crystal, space group, case, experiment, method, remark, surface energy [J/m²]
(010) ordered Ga0.75Al0.25Sb surface, "Cm, no. 8", 8.7 Å thick film, -, PBE+D4, doubtful: it includes the strain energy of another functional's geometry, 0.69
(010) Co1 Ge1 Pt1 Si1 surface, "Pmc21, no. 26", 18.1 Å thick film, -, PET-OMat-S (machine-learned potential), -, 1.60
(11-20) ordered In0.8Al0.2As0.4Sb0.6 surface, "R3m, no. 160", 4.5 Å thick film, -, PBE, -, 0.32
AlSb (aluminum antimonide), -, "(110) surface plane, 11.0 Å thick film", -, PET-OMAD-S (machine-learned potential), -, 0.61
low quartz (silica), -, "(0001) surface plane, 5.5 Å thick film", "SiO2 (quartz, P3121): mean surface energy 0.78 J/m² (powder)", PBEsol, doubtful: it includes the strain energy of another functional's geometry, 2.27
(10-10) hcp technetium surface, "P63/mmc, no. 194", 11.8 Å thick film, -, MACE-MPA-0 (machine-learned potential), -, 2.69
Fe2As (diiron arsenide), "P4/nmm, no. 129", "(001) surface plane, 17.3 Å thick film", -, r2SCAN, doubtful: it includes the strain energy of another functional's geometry, 0.53
NiAl (nickel monoaluminide), "R-3m, no. 166", "(10-10) surface plane, 6.2 Å thick film", -, PBEsol, -, 1.61
wurtzite BeO, P63mc, "(10-10) surface, 14.0 Å film", -, PBE, doubtful: it includes the strain energy of another functional's geometry, 1.71
(001) rock-salt zirconium nitride surface, -, 11.5 Å thick film, -, revPBE, doubtful: it includes the strain energy of another functional's geometry, 1.17
InAs (indium arsenide), "Pa-3, no. 205", "(001) surface plane, 11.1 Å thick film", "InAs (F-43m): surface energy 0.43 J/m² (single crystal, (110) face, indentation)", r2SCAN, -, 0.46
LiScTe4, P21/c, "(001) surface, 10.4 Å film", -, PET-OMAD-S (machine-learned potential), -, 0.31
Li3As, Fm-3m, "(110) surface, 19.5 Å film", -, PET-OMat-S (machine-learned potential), -, 0.66
(010) Ge1 Ni1 Pd1 Si1 surface, "P21/m, no. 11", 3.4 Å thick film, -, PBEsol, -, 1.57
RuNiGe2, P21, "(100) surface, 9.5 Å film", -, PBEsol, doubtful: it includes the strain energy of another functional's geometry, 1.74
(110) ordered Zr0.5Ti0.5N surface, "P4/mmm, no. 123", 6.7 Å thick film, -, PBEsol, doubtful: it includes the strain energy of another functional's geometry, 1.51
(110) ThSi2-type barium digermanide surface, "I41/amd, no. 141", 8.3 Å thick film, -, BLYP, doubtful: it includes the strain energy of another functional's geometry, 0.32
(10-10) NiAs-type SnCu surface, "P63/mmc, no. 194", 14.6 Å thick film, -, LDA, doubtful: it includes the strain energy of another functional's geometry, 1.13
AlN, Fm-3m, "(001) surface, 8.1 Å film", -, PET-OMAD-S (machine-learned potential), -, 1.50
monoclinic GaAlO3, C2/m, "(100) surface, 5.8 Å film", -, LDA, -, 0.88
(100) ordered Hf0.5Ti0.5GeSi surface, "C2, no. 5", 8.8 Å thick film, -, PBEsol, doubtful: it includes the strain energy of another functional's geometry, 1.74
(001) Rh1 Ru2 surface, "Cmcm, no. 63", 4.3 Å thick film, -, optB88-vdW, doubtful: it includes the strain energy of another functional's geometry, 2.57
(111) fluorite-type nickel disilicide surface, -, 12.5 Å thick film, -, LDA (VWN), doubtful: it includes the strain energy of another functional's geometry, 1.28
(100) ordered Ta0.5Nb0.5C surface, "C2/m, no. 12", 4.4 Å thick film, -, PET-OMat-S (machine-learned potential), -, 1.41
(100) Al1 B2 N3 surface, "Imm2, no. 44", 5.5 Å thick film, -, LAK, doubtful: it includes the strain energy of another functional's geometry, 1.78
(010) ordered Zr0.5Ti0.5WC2 surface, "C2/m, no. 12", 6.2 Å thick film, -, PBE, -, 2.85
(110) chalcopyrite magnesium silicon arsenide surface, -, 10.5 Å thick film, -, PBEsol, -, 0.72
WTiO4, I-4m2, "(100) surface, 5.8 Å film", -, PBE, doubtful: it includes the strain energy of another functional's geometry, 1.22
(0001) beta-tin nitride surface, -, 5.2 Å thick film, -, PET-OMat-S (machine-learned potential), -, 1.54
(010) ordered Na0.5Li0.5TiO2 surface, "C2/m, no. 12", 4.4 Å thick film, -, MACE-MPA-0 (machine-learned potential), -, 1.20
(010) Nb1 O5 Ta1 surface, "P21/m, no. 11", 7.7 Å thick film, -, MACE-MPA-0 (machine-learned potential), -, 0.60
(11-20) Ag1 La1 O2 surface, "R-3m, no. 166", 5.8 Å thick film, -, PBE+D3, doubtful: it includes the strain energy of another functional's geometry, 0.94